First-principles data

Within AM05, NbPt3 in Pm-3m (on the lattice of NbIr3) is found to have a near-Fermi-level density of states (DOS, window half-width ≈ 0.2 eV) of 1.284 states/eV per atom and a mean Fermi speed of 2.663 10⁵ m/s. rhombohedral Cd2HgTe4Zn in R3m was studied in PBEsol, where its compression modulus equals 43 GPa. Within PBEsol, rhombohedral Ge3S2Se2Sn in R3m is found to have a ΔEf of -0.31 eV atom⁻¹. Within r2SCAN, tetragonal CaCo2Zr in P4/mmm (remark: without LO-TO splitting) is found to have a top zone-centre optical mode of 230 cm^-1. Ti3RePd2 in P4/mmm was studied in HISS, where its calculated electronic band gap equals 0.00 eV. monoclinic CaO6Sr5 in C2/m was studied in PBEsol, where its εs equals 20.7. trigonal S2Sn3Te4 in P3m1 (with the lattice vectors of Zr3S2Te4) was studied in r2SCAN+rVV10 (remark: without LO-TO splitting), where its top zone-centre optical mode equals 289 cm^-1. Within HSE06, Ti2CuAl in Amm2 is found to have a lowest Γ-point phonon frequency excluding acoustic modes (imaginary reported as negative) of 118.8 cm^-1.